Simulation summary

| Crystal | Case | Functional | Remark | Valence band maximum relative to the vacuum above (at Γ) [eV] | Share of the valence band maximum on layer 1 from the bottom [%] | Share of the valence band maximum on layer 2 from the bottom [%] | Share of the valence band maximum on layer 3 from the bottom [%] | Share of the valence band maximum on layer 4 from the bottom [%] | Share of the valence band maximum on layer 5 from the bottom [%] |
|---|---|---|---|---|---|---|---|---|---|
| 5-ML WSe$_2$ with AbA/CaC/AcA/CaC/AbA interlayer registry | sites labeled bottom to top, uppercase for anions and lowercase for cations | r2SCAN+rVV10 | not checked against measurements | -5.111 | 7 | 26 | 35 | 26 | 7 |